Calculated properties

compound  space group  system  method  remark  vacancy trapping energy of interstitial nitrogen neglecting zero-point energy (positive when trapping is favorable) [eV]  binding energy Eb between the vacancy and the N interstitial (zero-point vibrations included, positive if binding is favourable) [eV]
cubic TiC  No. 225  nitrogen trapped by the titanium vacancy, N next to 5 Ti, host C displaced off the lattice sites  r2SCAN  not checked against measurements; the lowest interstitial has a host atom off its site, which may take a high barrier to reach; in the undisturbed crystal it would dissolve less, bind to vacancies much more strongly and perhaps move faster; the lone vacancy reconstructs, with host C displaced off the lattice sites  3.42  3.42